With DFT-PBEsol, we obtain for tetragonal Hf1 Ni1 Zr2 (space group P4/mmm) (with the lattice vectors of HfZr<sub>2</sub>Pd) a lowest ω<sub>opt</sub>(Γ) (< 0 if imaginary) of 91.70 1/cm.
With DFT-PBEsol, we obtain for tetragonal Br2 Cs2 I2 Mg1 (space group I4/mmm) a mean high-frequency relative permittivity of 3.384, an orientationally averaged refractive index in the long-wavelength limit of 1.840 and a birefringence n<sub>∥</sub> − n<sub>⊥</sub> relative to the optic axis of 0.004.